Calculated properties

| Formula | Space group | System | Method | Remark | Result |
|---|---|---|---|---|---|
| CH2CCH(CH2)O + O → CH2CH(O)CCH + OH reaction with all species adsorbed on Ir(100) | - | - | non-spin-polarized r2SCAN+rVV10//rev-vdW-DF2 in VASP | the same calculation in rev-vdW-DF2 missed its lab check; these minima needn't be the lowest | ΔE‡_fwd relative to the local minimum adjoining the TS on the reactant side 0.707 eV; transition-state energy relative to the local minimum just after it on the reaction path 0.211 eV |
| C2H5-precovered Rh(111) (5.0 C2H5 per nm²) with adsorbed RhCl3 | - | A = 1.01 nm² | r2SCAN+rVV10//rev-vdW-DF2 | the same calculation in rev-vdW-DF2 missed its lab check on clean surfaces; an adsorbed state may be short-lived; it may split as it lands; the slab's lower magnetic state isn't used | chemisorption or physisorption energy (negative if bound) -4.18 eV; shift in adsorption energy vs. the clean surface (positive if weaker) 1.14 eV |
| adsorbate-free Mo(110) | - | one impact of a neutral 75 eV Ar atom, impact along the surface normal, target point offset 0.1 Å from the highest Mo, lateral distances 0.10 Å to top Mo and 1.47 Å to subsurface Mo (2.1 Å deep), substrate temperature 0 K | RPBE on r2SCAN geometries | not checked against measurements; a longer run might end differently; not converged with the k-mesh; one trajectory, not a mean | energy of the relaxed post-impact slab and all outgoing species at rest, relative to the initial slab plus the isolated projectile 2.81 eV |
| Cl-capped Si(111) with Cl bonded 1:1 to the top-layer Si atoms | - | F atom (in CF2; bonded to C; one of 2 alike) of reacted CF2 (turned into CClF2 (with Cl from the slab, on Si)), adsorbate coverage of 0.87 per nm² | r2SCAN ΔSCF on r2SCAN+rVV10 geometries | other products may be lower | EB(F 1s) (adsorbate-free surface E_vac = 0, calibrated to one experimental line) 692.03 eV |
| zinc-blende GaSb | F-43m, #216 | Sb vacancy complexed with H in an interstitial position, charge 0, atom: Ga with 1 H at 1.57 Å and 3 Sb at 2.64 to 2.66 Å, 1.6 Å from the defect | HSE06 ΔSCF on r2SCAN geometries | such values missed their lab check, which had only other elements; one k-point can split like atoms by about 0.3 eV | Ga 2p core-electron binding energy shift (ΔCEBE) relative to the pristine lattice -0.30 eV |
| one N atom on free-standing monolayer 1H-MoS2 with O in place of one S of the upper face | - | - | HSE06-D3(BJ) on r2SCAN+rVV10 geometries | barely checked against measurements; bonds of the sheet break open | deepest-site binding energy relative to ½ N2 (negative if favourable) 3.68 eV; deepest-site energy with respect to the adsorbed atom on the undefected layer -0.15 eV |
| amorphous In-Ga-Zn-O (In:Ga:Zn = 5:1:6) | - | O atom (bonded to 2 In and 1 Zn at 1.91 to 2.12 Å), melt-quench model no. 7, without defects | r2SCAN with semicore states | such values missed their lab check; a learned potential made the glass | electric quadrupole coupling constant C_Q of the O-17 nucleus 5.31 MHz |
| one Mn atom on free-standing pristine monolayer 1H-WSe2, at 2% biaxial tension | - | where it lands, in a periodic sheet of 81 atoms | r2SCAN+rVV10 | the spin state depends on the k-mesh | HOMO energy referenced to vacuum at the atom-bearing face -3.96 eV; absolute LUMO level on the vacuum scale, atom side -3.86 eV |
| (CH3)2NNH2 adsorbed on Ru(0001) in the presence of 1.3 preadsorbed ethylbenzene molecules per nm² | - | 1.59 nm² cell, PhEt: ethylbenzene | RPBE//rev-vdW-DF2 | the same calculation in rev-vdW-DF2 missed its lab check on clean surfaces | chemisorption or physisorption energy (negative if bound) -0.05 eV |
| Al3Ru2 | I4/mmm, #139 | C at a vacancy trap on the Al sublattice, most favorable of the nonequivalent Al sites, C surrounded by 4 Ru and 1 Al, counting the cost of creating the vacancy, C supplied by CH4 with H2 evolution, Al chemical potential from its elemental phase | r²SCAN | not checked against measurements | solution energy without ZPE correction 4.10 eV; zero-point-corrected energy of solution ΔE_sol 3.53 eV |
| Ga-site Cu near the a-Al2O3/a-InGa3Zn2O8 interface | - | a-InGa3Zn2O8 side, 0.4 Å from interface 1, site with 4 O nearest neighbors | HISS | one site in one model; shallow levels aren't counted; includes a wider rearrangement of the stack; a broken-symmetry spin state; its depth differs with its charge | stable charge state at the VBM of amorphous InGa3Zn2O8 4 e; stable defect charge for the Fermi level at the bottom of the conduction band of amorphous InGa3Zn2O8 -2 e |
| O-site vacancy in an amorphous InGaZnO4 model cooled at 270 K/ps | - | site mean | r2SCAN + transition-state theory | a learned potential made the glass; not checked against measurements; leaves out hops that are too fast for the theory, which lowers the mean | log10 k_hop(100 °C) in s⁻¹, minimum-Em vacancy jump, vacancy charge +2 4.0 |
| polar orthorhombic (Pca21) Hf0.5Zr0.5O2 with Y on 6.25% of the cation sites and H on 3.12% of the anion sites | - | stress-free, one quasi-random Hf15Zr15Y2O62H2 cell, uniform polarization reversal with the polar and spacer layers swapping roles | r2SCAN+rVV10 | not checked against measurements | ΔE between final and initial polarization states, E_final − E_initial, with dopants kept on their original sites 24.9 meV per formula unit; ferroelectric polarization Ps along c, half of the total reversal 2P_s 50.8 μC/cm2 |
| OsAl | Pm-3m | Si on Al's site | r²SCAN | - | Bader charge on Si 1.00 e; Si site moment, m(Si) 0 μB; V_rel -2.0 Å³; closest Si-Os contact 2.54 angstrom; closest Si-Al contact 3.03 angstrom |
| β-Si3N4(0001) with 6.0 NH2 and 6.0 NH per nm² | - | band of the twist of NH2 bonded to Hf and Si (mixed with the rock of NH2 bonded to Hf and Si; the lower in wavenumber of 2 such; one mode per cell) at the reacting site after the step N-H* + N-Hf(NH2)3* → (N)2Hf(NH2)2* + NH3 (earlier: HfCl4 binds at N-H and loses Cl as HCl, then NH3 replaces the grafted group's Cl with NH2, releasing HCl (three times)), 1.5 nm² cell | r2SCAN+rVV10 | the product may have lower forms | band composition (share of the assigned motion) 24 % |
| α-quartz GeO2 | P3121 | Sc on Ge's site | DD-RSH-CAM | less sure for a partly filled d or f shell; the host's gap may be too wide; this method missed its lab check | ε(0/-) − Ev 3.55 eV; Ec − ε(0/-) 4.83 eV |
| amorphous In-Zn oxide (In:Zn = 5:1) | - | In atom (bonded to 6 O; 3.08 Å from the defect) at interstitial H (charge +1; as a hydroxyl; nearest metals In at 2.6 Å, In at 2.8 Å, In at 2.9 Å, In at 2.9 Å and In at 3.1 Å) | HSE06 on r2SCAN geometries | such values missed their lab check, which had only other elements; a learned potential made the glass | C_Q (e²qQ/h) of ¹¹⁵In 209 MHz |
| bare AlN(10-10) | - | surface Al atom (bonded to 3 N, and to N of the adsorbate; 0.2 Å above the adsorbate-free surface's top heavy atom) beside the adsorbed product of the step SiH3(NiPr2) → SiH3* + NiPr2*, coverage 1.08 per nm² | HSE06 ΔSCF on r2SCAN+rVV10 geometries | its lab check passed, but had no case like this; its calibration, in a metal, may not carry over; the product may have lower forms | EB(Al 2p3/2) (adsorbate-free surface E_vac = 0, calibrated to one experimental line) 78.13 eV |
| the aqueous reaction H2O + Ga(OH)2(NHGaF(OH)(H2O))(H2O) → Ga(OH)2(NH2)(H2O) + GaF(OH)2(H2O) | - | undissociated molecules at 1 mol/L in pure water, no explicit solvent | LC-ωPBE-D3(BJ)/SMD//B3LYP-D4 | checked against only a few measurements | change in Gibbs energy on reaction at 25 °C -1.0 kJ mol⁻¹ |
| zinc-blende BN | - | substitutional C on the B site complexed with the B vacancy, charge +1, spin 3/2, about Cs symmetry, nucleus: B with 4 N at 1.53 to 1.57 Å, 3.08 Å from the atom with the most spin, mean of 2 alike | DD-PBE0 on HSE06 geometries | - | ¹¹B isotropic HFCC -6.08 MHz; b(¹¹B) (A∥ = a + 2b) 1.04 MHz; spin density integrated over the atom's Voronoi cell -0.005 electrons |
| amorphous In-Ga oxide (In:Ga = 1:1) | - | O atom (bonded to 3 In and 1 Ga; 3.65 Å from the defect) at an O vacancy with one H 3.2 Å away (charge -1; as H on metal; the missing O was bonded to 1 In and 2 Ga; the metals nearest to the vacant site are In at 1.7 Å, Ga at 1.7 Å, Ga at 2.2 Å, Ga at 2.6 Å and Ga at 3.5 Å) | LAK on r2SCAN geometries | such values missed their lab check; a learned potential made the glass; metals trap two of the electrons, and in HSE06 such forms are almost never as stable as charge +1; includes a lasting rearrangement of the glass | electric quadrupole coupling constant C_Q of the O-17 nucleus 2.62 MHz |
| non-crystalline GeSe2 | - | reaction Se-Se + HBr → Se-Br + H-Se of one molecule with one Se-Se bond, at one 2.34 Å bond picked for a low transition state and for a low product, with the attacked Se bonded to 1 Se and 1 Ge, and the leaving Se to 1 Se and 1 Ge at an angle of 101° to the bond | r2SCAN+rVV10 | not checked against measurements; a learned potential made the glass; counted from a lower form of the glass | relative energy ΔE of the reactant complex (free gas + empty glass = 0) -0.46 eV |
| clean amorphous Al2O3 with adsorbed WF6 | - | intact molecule, surface coverage 0.90 nm^-2 | rev-vdW-DF2//r2SCAN+rVV10 | not checked against measurements; partly dissociated, with a bond stretched by over 18%; one small patch, and a learned potential made the glass; at best metastable, as a reacted form is lower in r2SCAN+rVV10 | E_slab+ads − E_slab − E_ads,free -2.04 eV |
| a regular O atom (as a self-trapping site) near the interface of amorphous HfO2 on amorphous SiO2 | - | 4.6 Å into the amorphous HfO2 from interface 2, at a site bonded to 2 Hf | HISS | one site in one model; a metastable level in HSE06; the glass itself may hold the carrier; the same calculation in HSE06 missed its lab check | ε(+1/0) − E_VBM, a-HfO2 0.91 eV |